DFT results

the (2 0 -1) Sc2GeO5 surface (C2/c, monoclinic) was studied in r²SCAN+rVV10, where its surface energy equals 1.3 J/m².
Within r²SCAN+rVV10, the (0001) Cs2Ga6Ge3Te14 surface (P-3m1, trigonal) is found to have a surface energy of 0.3 J/m².
Within r²SCAN, the (0 1 1) orthorhombic dicalcium germanide surface is found to have a surface energy of 0.8 J/m².
the (1 0 3) ordered MgSe0.8S0.2 surface (Immm, orthorhombic) was studied in r²SCAN, where its surface energy equals 0.5 J/m².
the (1 1 -3) Ni5Ru2 surface (C2/c, monoclinic) was studied in r²SCAN, where its surface energy equals 2.4 J/m².
Within r²SCAN, the (10-13) Hf2ZrN surface (P6_3/mmc, hexagonal) is found to have a surface energy of 1.8 J/m².
the (1 0 0) Sc4GeTe3 surface (Pm-3m, cubic) was studied in r²SCAN, where its surface energy equals 0.4 J/m².
the (1 1 1) zinc rhodium oxide spinel surface was studied in r²SCAN (remark: may be polar), where its surface energy equals 1.8 J/m².
Within r²SCAN, the (2 2 1) A15 triniobium aluminide surface is found to have a surface energy of 2.2 J/m².
The (110) surface of In4Sb3Se (I-42m) was studied in r²SCAN+rVV10, where its surface energy equals 0.5 J/m².
the (01-12) Y2In2Se5 surface (P3m1, trigonal) was studied in r²SCAN+rVV10 (remark: may be polar), where its surface energy equals 0.6 J/m².
the (10-13) CaAuP surface (P6_3/mmc, hexagonal) was studied in GGA-PBEsol, where its surface energy equals 0.9 J/m².